| Compound | Space group | Theory | Result |
|---|---|---|---|
| Mn2FeTaO6 | R3 | r2SCAN+U | density 6.59 g/cm³; energy above competing phases 29 meV/atom |
| iron monouranate | Pca2₁ | r2SCAN+U | density 7.77 g/cm³; energy above competing phases 67 meV/atom |
| Na₄CdP₂ | R3̄m | r2SCAN | density 2.40 g/cm³; energy above competing phases 1 meV/atom; cohesive energy 2.20 eV/atom |
| lithium vanadyl silicate | P4/nmm | r2SCAN+U | density 3.21 g/cm³; energy above competing phases -5 meV/atom |